Simulation summary

Q: What does DFT-HSE06 give for a Si dangling bond (backed by two N and one O) with P in place of the Si near the interface of Si4O5N2 on Si(001) (4.1 Å into the amorphous Si4O5N2 from interface 1) (remark: one site in one model; includes a wider rearrangement of the stack; not checked against measurements)?
A: The passivation reaction energy (negative if exothermic) exchanging atoms with black P and Si (Fermi level at mid-gap of Si) is 0.45 eV.

Task: estimate the r2SCAN-D4/SMD//B3LYP-D4 result for the aqueous cleavage of the Hf-O bond of Hf(OH)3-OY(OH)2(H2O) (a cluster model of doped or mixed HfO2) by HF with H3O⁺ (pathway with the new ligand coordinating to the metal first, 3 additional explicit waters, preformed etchant complex at 1 mol/L) (remark: this method missed its lab check; the metal has fewer neighbors than in many solids, so may react far more easily than its film; the metal may hold too few waters; ωB97M-V's barriers on metals are below measured ones; forms with a further bridge, which can be much lower, were left out).
Answer: Gibbs free energy barrier at 25 °C (largest rise from the reactants or any preceding minimum) 38.8 kJ mol⁻¹ and log10 of the Eyring rate constant per bond (s⁻¹) at 25 °C and 1 M preassociated etchant 6.0

Q: What does ωB97X-D3(BJ) give for gaseous MgI2 (name: magnesium diiodide)?
A: The E_ZPE is 0.050 eV.

Q: What does r2SCAN+rVV10 give for ZrCp(NMe2)3 adsorbed on amorphous SiO2 with 4.1 OH per nm² (molecularly adsorbed at 0.69 per nm²) (remark: one small patch, and a learned potential made the glass; the surface is metastable, as it has a lower form; at best metastable, as a reacted form is lower in r2SCAN+rVV10)?
A: The d_min(H···N) for O-H···N hydrogen bonds donated by the surface is 1.60 Å, the largest change in zirconium-nitrogen bond length on adsorption is 0.077 Å, the largest change in zirconium-carbon bond length on adsorption is -0.067 Å and the largest change in carbon-nitrogen bond length on adsorption is 0.018 Å.